Computed values

Calculations on Ga0.75Al0.25N/AlN, coherently strained to (0001)-oriented AlN with HSE06 with spin–orbit coupling yield a conduction band offset of the second layer with respect to the first layer of 1.139 eV, a theoretical bandgap of the first layer of 3.856 eV and a theoretical bandgap of the second layer of 5.636 eV. Calculations on La (001) in contact with Pd2Si (0001) with r2SCAN+rVV10 (remark: this method failed its lab check) yield a separation work of 2.88 J m-2, an adhesion energy W_ad (capped at twice the metal's surface energy) of 1.68 J m-2 and a Young contact angle θ_Y of 0 deg. Calculations on tetragonal ThOS (001) on top of hexagonal WSe2 (0001) with r2SCAN+rVV10 with HSE06 band edges yield a valence band offset of the film with respect to the substrate of -1.65 eV and a conduction band offset of the film with respect to the substrate of -1.22 eV. Calculations on D03 Fe3Si (111)/hexagonal MoSe2 (0001) with r2SCAN+rVV10 with HSE06 band edges (remark: this method failed a lab check: a barrier's change between two metals on one substrate) yield an electron Schottky barrier of 0.40 eV and a hole Schottky barrier of 1.00 eV.